Calculated properties

[r²SCAN] In4GaSc3N8 (P3m1): lattice parameter a = 3.502 angstrom, length of lattice vector c = 22.10 angstrom, calculated density = 5.489 g/cm³, average nearest-neighbor distance ⟨dNN⟩ = 2.093 angstrom
[r²SCAN] Cd5HgS3Te3 (P3m1): lattice parameter a = 4.405 angstrom, length of lattice vector c = 21.62 angstrom, calculated density = 5.675 g/cm³, average nearest-neighbor distance ⟨dNN⟩ = 2.645 angstrom
[PBE] Mo (Im-3m), at 1.5 GPa: lattice parameter a = 3.157 angstrom, calculated density = 10.13 g/cm³, average nearest-neighbor distance ⟨dNN⟩ = 2.734 angstrom, shortest Mo–neighbor distance in the first coordination shell = 2.734 angstrom, longest Mo bond length in the first coordination shell = 2.734 angstrom, (V − V0)/V0 = -0.567 %; vs measured: Mo (bcc, Im-3m) at ambient pressure: a = 3.15 Å (298 K), density = 10300 kg/m³
[PBE] In5Ga2P4As3 (R3m): lattice parameter a = 4.191 angstrom, length of lattice vector c = 72.18 angstrom, calculated density = 4.819 g/cm³, average nearest-neighbor distance ⟨dNN⟩ = 2.545 angstrom